DFT (r2SCAN) predicts that Na2ZnSnGe4 (Cc) has a formation energy of -0.12 eV/atom.
r2SCAN0 gives RbYHf2O6 (C2/m) a formation energy of -3.52 eV/atom.
r2SCAN+rVV10 predicts that CsLiBe2I6 (P1) has a formation energy of -1.04 eV/atom.
DFT (r2SCAN) gives MoN (P63/mmc) a formation energy of -0.50 eV/atom. In the lab, MoN (phase not stated) shows a formation enthalpy of -17 kcal/mol.
DFT (r2SCAN) gives SrAl2O(BO3)2 (P-6) a formation energy of -3.06 eV/atom.
DFT (r2SCAN) predicts that CoCrWO6 (P312) has a formation energy of -2.03 eV/atom.
DFT (r2SCAN) gives ScAlCTe (Pna2_1) a formation energy of -0.54 eV/atom.
r2SCAN+rVV10 predicts that NaAlS2 (Pbca) has a formation energy of -1.41 eV/atom.
r2SCAN+rVV10 gives IrSiSe3 (P-31m) a formation energy of -0.38 eV/atom.
hybrid DFT (HSE06) gives HgAl2S4 (I-4) a formation energy of -0.97 eV/atom.
r2SCAN+U+rVV10 gives strontium nickelate (SrNiO3) (C2/c) a formation energy of -1.83 eV/atom.
r2SCAN+rVV10 predicts that Y6Bi5Te7 (Pmm2) has a formation energy of -1.24 eV/atom.